Task: estimate the DFT-r2SCAN result for a (10-10) slab of Hf3NSi3TaV (P-31m, no. 162).
Answer: workfunction 4.71 eV

Q: What does DFT-HSE06 give for Ca3Pb4S7 (R3, no. 146) (carriers: holes)?
A: The HSE06 hole effective mass along the lightest direction is 0.49 m_0, the maximum effective mass of holes over all directions with the HSE06 hybrid functional is 0.60 m_0, the assured hole density-of-states effective mass (HSE06) is 0.78 m_0, the N_v*K* for holes (HSE06) is 2.3, the assured hole complexity factor calculated with the HSE06 hybrid functional is 1.6 and the minimum vertical separation between the two highest valence bands near the VBM (HSE06) is 0.27 eV.

Task: estimate the DFT-r2SCAN result for ZnAlCrS4 (Imma).
Answer: atomic volume 17.9 A^3/atom

Q: What does DFT-PBEsol give for Pd2RhSeTe2 (Pnma, no. 62)?
A: The formation energy is -0.33 eV/atom.

Task: estimate the HSE06, as a correction to r2SCAN+rVV10 result for a (01-12) slab of F6NiZn (R-3, no. 148).
Answer: IP (HSE06) 11.62 eV and HSE06 electron affinity of the most stable surface 7.93 eV

Task: estimate the r2SCAN+rVV10 result for a (120) slab of CdCl3Rb (Pnma, no. 62).
Answer: specific surface energy 0.36 J/m²

Q: What does r2SCAN+rVV10 give for Al2GaIr3Sr (P4/nmm, no. 129)?
A: The volumetric mass density is 10.63 g cm⁻³, the decomposition energy (negative if stable) is 7 meV/atom, the cohesive energy per atom is 5.86 eV/atom and the DOS at E_F is 0.28 per eV per atom.

Task: estimate the band alignment (HSE06, as a correction to r2SCAN+rVV10) result for a (010) slab of Cd2Ge4MgN8Zn (P1, no. 1) (against: water) (remark: about 0.5 eV more on a face of like energy).
Answer: OER driving force of photogenerated holes at pH 7 from HSE06 1.04 eV

Q: What does r2SCAN+U+rVV10 give for Ba16I48SrV7 (P-1, no. 2) (remark: the magnetic order is undecided)?
A: The max. atomic moment is 2.69 Bohr magnetons, the saturation magnetization is 0.09 T and the E(lowest non-FM order) − E(FM) is 0.0 meV per magnetic atom.

Q: What does r2SCAN+rVV10 give for Cl4Li2Mg (Imma, no. 74)?
A: The volumetric mass density is 2.16 g cm⁻³, the decomposition energy (negative if stable) is -1 meV/atom and the cohesive energy per atom is 3.64 eV/atom.

Q: What does DFT-r2SCAN give for Rb2Ag2Cu2TiWS8 (Pma2) (remark: the magnetic order is undecided)?
A: The net spin moment is 0.02 Bohr magnetons per atom.

Task: estimate the DFT-r2SCAN result for Cu6IrO8 (P2/m, no. 10).
Answer: max. atomic moment 0.53 Bohr magnetons, saturation magnetization 0.03 T and spin polarization ratio at the Fermi energy (absolute value) 70 %

Task: estimate the r2SCAN+rVV10 result for CsAsS6 (Pmn21) (no spin).
Answer: volumetric mass density 2.90 g cm⁻³ and cohesive energy per atom 3.17 eV/atom

Q: What does r2SCAN+rVV10 give for HoInS2 (R-3m, no. 166) (remark: 4f moments left out)?
A: The net spin moment is 0.00 Bohr magnetons per atom.

Q: What does DFT-r2SCAN give for AlHg (P4/nmm, no. 129)?
A: The atomic volume is 19.7 A^3/atom.

Task: estimate the r2SCAN+rVV10 result for a (111) slab of AgBa2Sb (Fm-3m, no. 225).
Answer: ionisation energy 2.81 eV

Q: What does DFT-r2SCAN give for In5P8S5 (C2, no. 5)?
A: The ε_∞ (r2SCAN) is 7.71.

Q: What does DFT-r2SCAN give for GeMgO6Y2 (Pmc21, no. 26)?
A: The rigidity modulus is 77 GPa and the Young's modulus is 195 GPa.

Q: What does DFT-r2SCAN give for B32ILi8Ti12 (R-3m, no. 166)?
A: The formation energy is -0.88 eV/atom.

Q: What does DD-r2SCANH with spin-orbit coupling give for CuGa2N4P (Pmn21, no. 31)?
A: The calculated energy gap is 3.24 eV.

Task: estimate the r2SCAN+rVV10 result for Sc13Te20Tl (C2/m, no. 12).
Answer: formation energy -1.36 eV/atom

Task: estimate the DFT-r2SCAN result for a (111) slab of AlCo2Mo (Fm-3m, no. 225).
Answer: specific surface energy 2.75 J/m²

Q: What does DFT-r2SCAN give for a (010) slab of ClMg16N23Sb8 (P1, no. 1)?
A: The specific surface energy is 1.03 J/m².

Task: estimate the DFT-r2SCAN result for NbO16Sc2Si4Ta (P-4m2, no. 115) (remark: with spin-orbit coupling).
Answer: decomposition energy (negative if stable) 41 meV/atom